Computed values

ZrSe3 (P21/m) was studied in r2SCAN+D3(BJ), where its theoretical lowest direct bandgap equals 0.898 eV.

Within HSE06@PBE, the (11-20) facet of trigonal GaAlN2 (No. 156) (6.3 Å slab) is found to have a theoretical lowest direct bandgap of 3.410 eV.

Within PBEsol+D3(BJ), the (110) facet of tetragonal Na4H3F (No. 123) (9.5 Å slab) is found to have a theoretical lowest direct bandgap of 3.472 eV.

Within HSE06@PBE, monoclinic NaOH (P21/m) is found to have a theoretical lowest direct bandgap of 4.796 eV.